HSE06 at r2SCAN's lattice predicts that the vacancy–hydrogen complex (v_O–H_i) in rhombohedral AlLaO3 (charge +1, C2 symmetry) (remark: the H fills the vacancy) has an average H–Al bond length (2 bonds of the defect H, 80-site supercell, single k-point) of 2.012 Å.

HSE06 at r2SCAN's lattice gives the fluorine–hydrogen complex (F_O–H_i) in α-Al2O3 (space group No. 167) (charge 0, C1 symmetry) an average H–Al bond length (2 bonds of the defect H, 80-site supercell, single k-point) of 1.769 Å and a shortest F–Al bond length at the defect (80-site supercell, single k-point) of 1.765 Å.